DFT results

octafluorocyclobutane adsorbed on α-cristobalite SiO2(101) with 4.9 Si-CH3 per nm², molecular adsorbate, areal density 0.61 nm⁻² by r²SCAN+rVV10 -> minimum nonbonded F(ads)···H(surf) distance 2.54 angstrom
hexafluorobutadiene adsorbed on β-Si3N4(0001) with 6.0 NH2 and 6.0 NH per nm², molecular adsorbate, areal density 0.67 nm⁻² by r²SCAN+rVV10 -> minimum nonbonded F(ads)···H(surf) distance 2.31 angstrom